First-principles data

Crystal  Space group  Case  Theory  Remark  Result
the reaction SiCl2* → SiCl* + Cl* on Co/Si-terminated CoSi(100) precovered with 10.2 O per nm²  -  1.17 nm² cell  optB88-vdW//rev-vdW-DF2  the same calculation in rev-vdW-DF2 missed its lab check on clean surfaces' barriers; the surface itself rearranges; the layer rearranges into a lower form than its reference; an adsorbed state may be short-lived; the layer has a lower arrangement that the search missed; the saddle has no imaginary mode on a rigid slab; may include a further rebuilding of the surface  reverse activation barrier from the separately adsorbed products 0.74 eV
hydroxylated α-cristobalite SiO2(101) (single silanols, 4.9 OH/nm²)  -  band of the bend of OH bonded to Si (the 2nd highest in wavenumber of 3 such; one mode per cell) at the reacting site after the step O-H* + Mo(NtBu)2(NMe2)2 → O-Mo(NtBu)2(NMe2)* + HNMe2, simulation cell of 1.6 nm²  r²SCAN+rVV10  such values missed their lab check in r2SCAN+rVV10; the product may have lower forms  vibrational frequency in the harmonic approximation 1011 cm-1; harmonic vibrational frequency upon H-to-D isotopic substitution 777 cm-1
the reaction Ti(CH3CH(CH3)O)4(g) + 9/4 [Al(CH3)2Cl]2(g) → Al3Ti(s) + 3/2 AlCl3(g) + 4 CH3C(CH3)O(g) + 3 CH3CCH(g) + 19/2 H2(g)  -  -  rev-vdW-DF2  this method missed its lab check, putting depositions too far uphill  ΔE_elec of reaction 17.85 eV; Gibbs free energy of reaction at 200 °C and 1 bar partial pressure of each gas 6.44 eV; Gibbs free energy of reaction at 300 °C and 1 bar partial pressure of each gas 4.51 eV; Gibbs free energy of reaction at 400 °C and 1 bar partial pressure of each gas 2.58 eV
TiN(111), with a full layer of O in the places of the next N, and H on one O in three  -  reaction O-H* + MoO2Cl2 → O-MoO2Cl* + HCl, 0.93 nm² cell, gas at 10 Pa  transition-state theory on rev-vdW-DF2//r²SCAN+rVV10  this method missed its lab check on sticking probabilities; crowded by its periodic images; the adsorbed molecule is an ion; the path was followed in a higher electronic state  log10 of the site-normalised net rate (s⁻¹) at 150 °C, parallel reactions not considered 1.9; log10 of the site-normalised net rate (s⁻¹) at 250 °C, parallel reactions not considered 1.4; log10 of the site-normalised net rate (s⁻¹) at 350 °C, parallel reactions not considered 1.1; log10 of the site-normalised net rate (s⁻¹) at 450 °C, parallel reactions not considered 0.8
Σ7 (321)[-111] symmetric tilt grain boundary in bcc Mo  -  pulled along its normal at 0 K with the lateral lattice held, 30-site bicrystal 2.7 Å across at its narrowest with boundaries 13 Å apart  RPBE  not checked against measurements  change in the ideal tensile strength from the perfect crystal's (that being pulled the same way in its smallest cell) -44.9 %
gas-phase dissociation SnCl3(OSiMe3) → SnCl3 + OSiMe3  -  -  B2GP-PLYP-D3(BJ)//ωB97X-D3(BJ)  not checked against measurements  bond cleavage energy at 0 K 3.99 eV
free pair of neutral beryllium and palladium atoms  -  classical trajectories on the repulsive branch of the lowest potential curve found, at the stated c.m. energy  scalar-relativistic ωB97M-V  not checked against measurements  diffusion cross section at 100 eV 2.20 Å²; diffusion cross section at 300 eV 1.22 Å²; diffusion cross section at 1000 eV 0.545 Å²; diffusion cross section at 3000 eV 0.230 Å²
pristine tungsten (110) substrate  -  S atom (in CH3O2S; bonded to 2 O and C, and to W of the surface) of reacted MeSO3H (split into CH3O2S (on W) and OH (on W)), at a coverage of 0.88/nm²  PBEsol ΔSCF on r²SCAN+rVV10 geometries  its lab check passed, but had no case like this; other products may be lower  S 2p3/2 BE (vs. EF, one-point calibration to experiment) 166.30 eV
free pair of neutral hydrogen and nickel atoms  -  lowest-energy state found, zero impact parameter, as a function of c.m. collision energy  scalar-relativistic MP2  not checked against measurements  r_min(E = 1 eV) 0.981 angstrom; r_min(E = 3 eV) 0.911 angstrom; r_min(E = 10 eV) 0.766 angstrom; r_min(E = 30 eV) 0.599 angstrom; r_min(E = 100 eV) 0.4191 angstrom; r_min(E = 300 eV) 0.2812 angstrom
gas-phase reaction P(OtBu)3 → P(OtBu)2 + OtBu  -  -  a collision-limit estimate on ωB97M-V//PBE0-D3(BJ)  not checked against measurements  upper-limit estimate of log10(k∞ / s⁻¹) at T = 200 °C -21.5; upper-limit estimate of log10(k∞ / s⁻¹) at T = 300 °C -14.0; upper-limit estimate of log10(k∞ / s⁻¹) at T = 400 °C -8.8
wurtzite cadmium selenide  P63mc, No. 186  interstitial C  HSE06  a lower state may be missing; a further charge may be stable; this method missed its lab check  maximum stable charge state, q_max 3 e; lower end of the stable charge-state range 0.00 e
zinc-blende BP  F-43m  F on P's site, charge +1, 1 unpaired electron, F relaxed off the site, no free-carrier scattering  HSE06 (partly with r²SCAN force constants) + T-matrix and Boltzmann transport  the same calculation in r2SCAN missed its lab check on dopants that give free carriers; leaves out scattering by the defect's spin or reorientation; from a small supercell, whose images affect the defect strongly  lattice thermal conductivity at 300 K for a defect concentration of 1 × 10¹⁷ cm⁻³ 529 W/mK; lattice thermal conductivity at 300 K for a defect concentration of 1 × 10¹⁸ cm⁻³ 490 W/mK; κL at 300 K with 1 × 10¹⁹ defects/cm³ 340 W/mK; 300 K lattice thermal conductivity at a defect density of 1E20 cm-3 135 W/mK
[Co(NO3)(H2O)5]+ in water  -  octahedral, quartet, ligand bound by 1 O; ligand, in any protonation state: nitrate  ωB97M-V/SMD//B3LYP-D4 with no outer waters  -  HOMO level -10.348 eV; LUMO energy level (E_LUMO, potentially a diffuse state) 0.422 eV; gas-to-solution transfer energy (continuum solvent model) -426.8 kJ mol⁻¹; molecular dipole moment referenced to the center of mass 20.83 D
rutile tin dioxide  P42/mnm, No. 136  substitutional Li on the Sn site, q = -3, n_def = 1 × 10²⁰ cm⁻³, no scattering by free carriers  HSE06 (partly with r²SCAN force constants) + T-matrix and Boltzmann transport  the same calculation in r2SCAN missed its lab check on dopants that give free carriers  mean phonon-defect scattering rate at 1.5 THz (mass perturbation only) 0.60 ns⁻¹; mean phonon-defect scattering rate at 2 THz (mass perturbation only) 1.9 ns⁻¹; mean phonon-defect scattering rate at 3 THz (mass perturbation only) 9.4 ns⁻¹; mean phonon-defect scattering rate at 4 THz (mass perturbation only) 29 ns⁻¹; mean phonon-defect scattering rate at 6 THz (mass perturbation only) 64 ns⁻¹; mean phonon-defect scattering rate at 8 THz (mass perturbation only) 32 ns⁻¹
gaseous [BMe2(OEt)]2  -  -  PBE0-D3(BJ)  -  r(B-C) between the central atom and the ligand 1.592 angstrom; r(B-O) between the central atom and the ligand 1.562 angstrom; intrinsic atomic orbital partial charge on the central boron 0.41 e; q_Bader(B), central atom 2.12 e; interatomic distance between the two central atoms 2.261 angstrom
gaseous CoCl2(NCMe)⁻  -  triplet, in loosely held pieces, anion of: (acetonitrile)dichlorocobalt  ωB97X-D3(BJ)  -  d_min(Co–Cl) 2.175 angstrom; r(Co-N) 5.939 angstrom